Simulation summary

crystal & case & functional & remark & built-in bias from the top-minus-bottom electron barrier difference at zero electric displacement [V] \\
\hline
MFM capacitor at V = 0 (film: Pca21 Hf$_{0.5}$Zr$_{0.5}$O$_{2}$ (001), both electrodes: W (110)) & 8 cation planes thick, ordered alloy, bcc W strained to fit the film, abrupt single-domain model, polarization counted from cubic fluorite, with 1/6 O removed for each outermost cation at its top interface & TASK on r2SCAN+rVV10 geometries & not checked against measurements; such voltages were far off in lab checks, mostly with the wrong sign & -0.10 \\
MFM capacitor at V = 0 (film: Pca21 Hf$_{0.5}$Zr$_{0.5}$O$_{2}$ (001), both electrodes: Mo (110)) & 8-cation-layer ordered-alloy film, bcc-Mo electrodes strained to the film lattice, monodomain, sharp interfaces, P relative to cubic fluorite, top interface with 1/2 extra H per terminal cation & RPBE on r2SCAN+rVV10 geometries & not checked against measurements; such voltages were far off in lab checks, mostly with the wrong sign & 0.13 \\